First-principles data

MgZn2O3(11-20) in P3m1, No. 156, t_film = 6.5 Å / PBE+D3(BJ) (remark: doubtful: it includes the strain energy of another functional's geometry) / surface formation energy: 1.42 J m⁻²
Zn2CdO3 in Cmc21, (100) surface, 5.1 Å film / GGA-PBE / surface formation energy: 0.85 J m⁻²
hcp Zn(0001), t_film = 9.9 Å / MACE-MPA-0 (machine-learned potential) / surface formation energy: 0.32 J m⁻² [observed: surface energy 0.575 J/m² (hcp, single crystal, (0001) face, cleavage)]
Ni2Cu3(110) in I4/mmm, No. 139, t_film = 7.0 Å / EAM (force field) / surface formation energy: 2.51 J m⁻²